At the HSE06 with spin–orbit coupling level, electrons in the conduction band of BaSr3Sn2 [Pmc21, #26] shows a highest power factor over relaxation time (with a coefficient of at least 100 microvolt per K, 300 K) of 2.5 ×10¹⁰ W/(m K² s) and a highest power factor over relaxation time (with a coefficient of at least 100 microvolt per K, 600 K) of 12 ×10¹⁰ W/(m K² s). According to r2SCAN, ScWN3 [P21/m, #11] (calculated at 300 K) has a lattice thermal conductivity (a) of 9.4 W/(m K), a lattice thermal conductivity (b) of 19 W/(m K) and a lattice thermal conductivity (c) of 7.0 W/(m K).